With transition-state theory on r2SCAN+rVV10 with RPBE's prefactor, we obtain for a single Mo adatom on Co(0001) with Bi in a quarter of its top layer (remark: not checked against measurements; the adatom is metastable, as it's lower once it enters or rearranges the surface; the added element's arrangement is assumed; the prefactor is assumed, and may be tenfold off) a rate per path of exchange with a surface atom (400 °C) of 1e+09 s⁻¹.
Calculations on an ordered monolayer of the thiol C7H8S (R-SH → RS* + ½ H2, R = benzyl) on clean NiAl(110) surface (coverage 4.33 molecules nm⁻², 2 per surface cell) with rev-vdW-DF2 yield a mean number of bonds to the surface of 2.5 per molecule, a mean bond length from the molecule's S to the surface's Ni of 2.31 Å and a mean bond length from the molecule's S to the surface's Al of 2.38 Å.
With ωB97M-V//ωB97X-D3(BJ), we obtain for the gas-phase ligand exchange Mo((CH3)3CN)2Cl2 + Al(CH3)3 → Mo((CH3)3CN)2(CH3)Cl + Al(CH3)2Cl (remark: not checked against measurements) a reaction enthalpy at 298 K of -38.4 kJ/mol, a Gibbs energy of reaction at 100 °C and 1 bar of -41.5 kJ/mol, a Gibbs energy of reaction at 200 °C and 1 bar of -42.8 kJ/mol, a Gibbs energy of reaction at 300 °C and 1 bar of -44.2 kJ/mol and a Gibbs energy of reaction at 400 °C and 1 bar of -45.6 kJ/mol.
With harmonic transition-state theory on optB88-vdW//rev-vdW-DF2, we obtain for SiHCH₃(ads) → SiCH₃(ads) + H(ads) on C54-TiSi₂(131) (Si/Ti termination, a < b < c) (remark: the same calculation in rev-vdW-DF2 missed its lab check on barriers) a log10 of the forward rate constant in s⁻¹ (200 °C) of 10.0, a log10 of the forward rate constant in s⁻¹ (300 °C) of 10.6, a log10 of the forward rate constant in s⁻¹ (400 °C) of 11.0 and a log10 of the backward rate constant in s⁻¹ (300 °C, per site at unit coverages) of 10.9.